AlMe3 adsorbed on bare Si(111), with adatoms and rest atoms (2×2) (coverage 0.65 per nm², intact) was studied in r2SCAN+rVV10 (remark: at best metastable, as a reacted form is lower in r2SCAN+rVV10), where its shortest Al_ads–Si_surf bond distance equals 2.62 angstrom and its largest change in aluminum-carbon bond length on adsorption equals 0.039 angstrom.